Calculated properties

PET-OMAD-S (machine-learned potential) predicts that InAl2PAs2 [I-4m2] (P = 2 GPa) has a volume of 23 Å³/atom.
LDA+U predicts that Ge3TiO8 [C2/m] has an electron effective mass of 1.17 m_e.
LDA gives Ga4AlNSb4 [Cm] a theoretical band gap of 0.0 eV.
PBE gives ZrTiGeSi3 [C2] a shortest distance from Ti to its first shell of neighbours of 2.654 Å and a longest distance from Ti to its first shell of neighbours of 3.344 Å.
LDA gives YLuAl2O6 [I-42m] (remark: doubtful: it includes the strain energy of another functional's geometry) a formation energy of -3.6 eV/atom.
PBEsol gives Hf7ZrN8 [P-6m2] (-2% biaxial strain in the (10-10) plane) a volume of 11 Å³/atom.
WC predicts that rutile TaO2 [P42/mnm] (at 6 GPa) has a density of states within about 0.2 eV of the Fermi level of 0.392 states/eV per atom.
PBE predicts that Hf3SnO8 [P-4m2] has a volume of 11 Å³/atom.
PBE predicts that ScMn6Sn6 [P6/mmm] (treated as non-magnetic) (remark: doubtful: it includes the strain energy of another functional's geometry) has an energy relative to the ferromagnetic start of 641.9 meV per Mn atom.
PBEsol gives NaCl-type tin selenide (remark: without LO-TO splitting) a highest zone-center phonon of 39 cm-1.
r2SCAN gives SrAg2As2 [I4/mmm] a density of states within about 0.2 eV of the Fermi level of 0.359 states/eV per atom.
r2SCAN predicts that Ge5SnN8 [I-4] has an electron effective mass of 0.21 m_e.